{"formula": "Sr2InBi2", "sg": "Cmc21, no. 36", "xc": "HSE", "computed SOC-corrected band gap [eV]": 0.00}
{"formula": "YRhSb", "sg": "Pnma, no. 62", "xc": "r²SCAN", "electronic DOS at the Fermi energy [per eV per atom]": 0.45}
{"formula": "Sc2Ag4Zn3", "sg": "Fmmm, no. 69", "xc": "r²SCAN", "ρ × λ (worst axis) [×10⁻¹⁶ Ω m²]": 15.0}
{"formula": "Pt3In5Sn", "sg": "C2/c, no. 15", "xc": "r²SCAN", "electric field gradient Vzz at Sn [×10²¹ V/m²]": -0.99, "EFG asymmetry parameter η at the Sn site": 0.28}
{"formula": "Y3CrS6", "sg": "Pnnm, no. 58", "xc": "r²SCAN", "c-axis electron effective mass [m_0]": 0.33, "me*[100] [m_0]": 0.63, "electron effective mass along the b axis [m_0]": 0.65}
{"formula": "LaRuP", "sg": "P213, no. 198", "xc": "r²SCAN", "mean Bader charge on lanthanum atoms [e]": 1.50, "mean Bader charge on ruthenium atoms [e]": -0.66, "mean Bader charge on phosphorus atoms [e]": -0.84}
{"formula": "Ca4MgAl2Si3O14", "sg": "P1, no. 1", "xc": "GW (G0W0@r2SCAN)", "computed Eg (direct) [eV]": 7.74, "quasiparticle renormalization factor Z at the VBM": 0.79, "quasiparticle weight at the conduction band minimum": 0.86}
{"formula": "W9CoAl3C3", "sg": "P63/mmc, no. 194", "xc": "r²SCAN", "magnitude of CQ(Al) [MHz]": 0.166, "frequency of the uppermost Al NQR line [MHz]": 0.045, "electric field gradient Vzz at C [×10²¹ V/m²]": -0.74, "EFG asymmetry parameter η at the C site": 0.34}
{"formula": "K2NdIO6", "sg": "Fm-3m, no. 225", "xc": "r²SCAN", "remark": "4f levels left out", "energy above the convex hull [meV/atom]": 0.0, "mass density [g/cm3]": 4.97, "formation energy with SOC [eV per atom]": -1.825}
{"formula": "CuAuAl2S4", "sg": "I-42m", "xc": "r2SCAN shifted to the HSE06 gap", "RI at 589 nm (polarization ⊥ c)": 2.65, "real part of the refractive index for E ∥ c at 589 nm": 2.66}
{"formula": "SrMgPt2Ga4", "sg": "Amm2", "xc": "r²SCAN", "Pt–Ga nearest-neighbor distance [angstrom]": 2.57, "Mg–Pt nearest-neighbor distance [angstrom]": 2.79, "Sr–Pt nearest-neighbor distance [angstrom]": 2.82}
{"formula": "LaTaN2", "sg": "R-3m", "xc": "r²SCAN", "imaginary part of the dielectric constant due to interband transitions at 3 eV": 3.8, "imaginary part of the dielectric constant due to interband transitions at 5 eV": 4.7}
{"formula": "Ti2MnCoPt2Ga2", "sg": "P-4m2, no. 115", "xc": "r²SCAN", "imaginary part of the dielectric constant due to interband transitions at 0.5 eV": 27, "imaginary part of the dielectric constant due to interband transitions at 0.75 eV": 15, "imaginary part of the dielectric constant due to interband transitions at 1 eV": 23, "imaginary part of the dielectric constant due to interband transitions at 1.25 eV": 21, "imaginary part of the dielectric constant due to interband transitions at 1.5 eV": 23, "imaginary part of the dielectric constant due to interband transitions at 2 eV": 19}
{"formula": "Sr3Ga2GeSi", "sg": "Imm2, no. 44", "xc": "r²SCAN", "luminous transmittance of a 10 nm thick film [%]": 28, "spectral extent of optical hyperbolicity [eV]": 0.49, "mean imaginary dielectric constant ε₂ due to interband transitions at wavelengths of 800 to 2500 nm": 7.8}
{"formula": "Ti9Te16", "sg": "P2/m, no. 10", "xc": "r2SCAN+rVV10", "net magnetization [T]": 0.025, "spin polarisation at the Fermi level [%]": 20}
{"formula": "β-K2CO3", "sg": "C2/c", "xc": "r2SCAN shifted to the HSE06 gap", "RI (long-wavelength limit)": 1.53, "ε∞": 2.34, "589 nm refractive index": 1.54, "Δn(λ → ∞)": 0.111, "birefringence value (Δn) at λ = 589 nm": 0.118, "Abbe number Vd": 67, "expt.": "K2CO3 (monoclinic): refractive index = 1.531 (at 589 nm, single index listed)"}